## Ge2As2Te5 [Cm]
HSE06 with spin-orbit coupling results
overall weight of one spin axis in the CB-edge spin texture with the HSE06 hybrid functional: 91 %
HSE06 VBM valley splitting: 77 meV
Eg^dir − Eg (HSE06+SOC): 0.26 eV

## Ti2SiC3 [R3m, #160]
r²SCAN results
crystallographic density Dx: 4.28 g/cc
decomposition energy (negative if stable): 209 meV/atom
cohesive energy of the solid: 6.69 eV per atom
electronic DOS g(EF): 0.29 per eV per atom

## intermetallic Rh2Ir [I41/amd, #141]
r²SCAN results
net spin moment: 0.0 μ_B/atom

## Sc2Os3Ge (scandium osmium germanide) [P63/mmc, #194], element: Ge
a learned potential, harmonic, on a structure that the potential relaxed and DFT didn't results
lowest zone-center optical phonon frequency (MLIP, imaginary shown as negative): 63 1/cm
highest zone-centre mode wavenumber from an ML force field neglecting LO/TO splitting: 292 1/cm
minimum phonon frequency over cell-doubling q-points with a machine-learned interatomic potential (negative values denote imaginary frequencies): 42 1/cm
largest imaginary phonon frequency from a machine-learning potential (given as negative, 0 if none): 0 1/cm
highest phonon frequency from a machine-learned interatomic potential: 292 1/cm
MLIP-predicted mean phonon wavenumber: 154 1/cm

## Ta4GeSi7 [P6222, #180]
r²SCAN results
formation energy: -0.4 eV per atom

## AgPa3N4SeS [R3m]
HSE06 results
calculated minimum vertical gap between the valence and conduction bands: 2.21 eV
crystallographic density Dx: 9.24 g/cc

## β1-Cu3Al [Fm-3m]
r²SCAN results
net spin moment: 0.0 μ_B/atom

## KCo2Te2 (potassium cobalt telluride) [Cmmm, #65]
r²SCAN results
atomic volume: 25 A^3/atom